Computed values

[PBEsol+U] high-pressure clinoenstatite (MgSiO3) [C2/c], Fe substituting for Si, 25% Fe: calculated energy separation between the highest filled and lowest empty states = 0.454 eV
[PET-OMAD-S+D3(BJ) (machine-learned potential)] TaNbAsP [Pc], neutral As vacancy (site 2 of 2), 32-atom cell, from the pure elements: defect formation energy = 4.09 eV